We ran r²SCAN on tetragonal strontium stannate (under biaxial strain of -3% in the (100) plane) and found that its electron effective mass is 0.31 mₑ.
We ran r²SCAN on LaBiAl2O6 (P4/mmm) (remark: doubtful) and found that its electron effective mass is 0.73 mₑ.
We ran LDA on Ba3O9Ti2Zr (Pmm2) (under biaxial strain of +3.6% in the (001) plane) and found that its electron effective mass is 0.71 mₑ.
When zinc silicon nitride (R3m) (under an applied pressure of 15 GPa) is calculated with r²SCAN, the electron effective mass is 0.44 mₑ.
When MgO10Sn4Zn (Amm2) (under biaxial strain of -2% in the (001) plane) is calculated with GGA-PBEsol, the electron effective mass is 0.25 mₑ.
When ordered SnSe0.75S1.25 (Cm) is calculated with PBEsol+D3(BJ)-ATM, the electron effective mass is 0.28 mₑ.
When Ba3O9SnTi2 (Cmmm) (strained +3.38% in shear between [010] and [100]) is calculated with PBE+U (remark: doubtful), the electron effective mass is 1.40 mₑ.
When ordered AlAs0.25Sb0.75 (R3m) (under biaxial strain of +1% in the (0001) plane) is calculated with GGA-PBEsol, the electron effective mass is 0.10 mₑ.
We ran GGA-PBEsol on Ga4S2SeTe (Pm) and found that its electron effective mass is 0.31 mₑ.
When potassium phosphide (P6_3/mmc) is calculated with LDA, the electron effective mass is 0.14 mₑ.
Measurements on unstrained CdIn2S4 (Fd-3m) find an electron mass of 0.3 m_e (density-of-states, Seebeck effect). We ran GGA-PBE on CdIn2S4 (Fd-3m) (on the lattice of MgIn2S4) and found that its electron effective mass is 0.12 mₑ.
We ran r²SCAN on InLi2O4Y (I-4m2) and found that its electron effective mass is 0.41 mₑ.
When AlGa5N6 (R3) (under biaxial strain of -0.8% in the (0001) plane) is calculated with r2SCAN+rVV10, the electron effective mass is 0.21 mₑ.
We ran GLLB-SC on ordered Mg0.25Zn0.75O (P3m1) ([0001] axis strained uniaxially by +2%) and found that its electron effective mass is 0.30 mₑ.
We ran GGA-PBEsol on ordered Sn0.5Si0.5O2 (C2) ([010] axis strained uniaxially by -0.8%) and found that its electron effective mass is 0.63 mₑ.
We ran r²SCAN on GeN4OSeSi3 (P1) (under biaxial strain of +1.5% in the (100) plane) and found that its electron effective mass is 0.45 mₑ.
When CdPb2Te3 (C2) is calculated with rev-vdW-DF2 (remark: doubtful), the electron effective mass is 0.21 mₑ.
We ran RPBE on GePbSSe (Pmn2_1) and found that its electron effective mass is 0.16 mₑ.
We ran PBE+D3(BJ) on Al4As2PSb (Pm) (remark: doubtful) and found that its electron effective mass is 0.24 mₑ.
When scandium niobate (P-4m2) is calculated with LAK (remark: doubtful), the electron effective mass is 0.75 mₑ.
We ran PBE+SOC on an isolated sheet of germanium monosulfide (remark: doubtful: it relaxed to a cell whose proportions differ from the given one's by over 8%) and found that its electron effective mass is 0.30 mₑ.
When Au3Na5O4 (I4/mmm) is calculated with GGA-PBE (remark: doubtful: the gap is so narrow that the bands may be inverted), the electron effective mass is 0.37 mₑ.
When O6Si2Sn (C222) is calculated with PW91, the electron effective mass is 1.45 mₑ.
When Al2GaN3 (Cm) is calculated with LDA, the electron effective mass is 0.28 mₑ.